| crystal | case | method | remark | result |
|---|---|---|---|---|
| amorphous InZnO_x (In/Zn = 1/2) | sample 5, generated by quenching, no defect introduced | HSE06 ΔSCF on r²SCAN geometries | such values missed their lab check; a learned potential made the glass | Δ(ΔBE) vs. crystalline In$_{2}$O$_{3}$ (mean O 1s BE minus mean In 3d BE) -0.03 eV; Δ(ΔBE) vs. crystalline ZnO (mean O 1s BE minus mean Zn 2p BE) -0.55 eV |
| amorphous In-Zn oxide (In:Zn = 1:3) | defect-free, quenched sample 5 | r²SCAN ΔSCF | such values missed their lab check; a learned potential made the glass | Δ(ΔBE) vs. crystalline In$_{2}$O$_{3}$ (mean O 1s BE minus mean In 3d BE) 0.06 eV; Δ(ΔBE) vs. crystalline ZnO (mean O 1s BE minus mean Zn 2p BE) -0.44 eV |
| amorphous InGaO_x (In/Ga = 1/2) | in the absence of defects | HSE06 ΔSCF on r²SCAN geometries | such values missed their lab check; a learned potential made the glass | change in the average core-level binding-energy difference O 1s minus In 3d from crystalline In$_{2}$O$_{3}$, maximum among 8 quenched samples 0.31 eV; 1 × standard deviation of the change in the average binding-energy difference, O 1s minus In 3d, over 8 melt-quenched models 0.09 eV |
| amorphous oxide with a metal composition of In:Ga:Zn = 2:3:1 | sample 3, generated by quenching, no defect introduced | r²SCAN ΔSCF | such values missed their lab check; a learned potential made the glass | Δ(ΔBE) vs. crystalline In$_{2}$O$_{3}$ (mean O 1s BE minus mean In 3d BE) 0.22 eV; average O 1s − Ga 2p core-level binding energy difference minus that of crystalline β-Ga$_{2}$O$_{3}$ -0.24 eV; Δ(ΔBE) vs. crystalline ZnO (mean O 1s BE minus mean Zn 2p BE) -0.34 eV |
| amorphous In-Ga oxide (In:Ga = 1:5) | defect-free, quenched sample 5 | LAK ΔSCF on r²SCAN geometries | such values missed their lab check; a learned potential made the glass | Δ(ΔBE) vs. crystalline In$_{2}$O$_{3}$ (mean O 1s BE minus mean In 3d BE) 0.44 eV; average O 1s − Ga 2p core-level binding energy difference minus that of crystalline β-Ga$_{2}$O$_{3}$ -0.13 eV |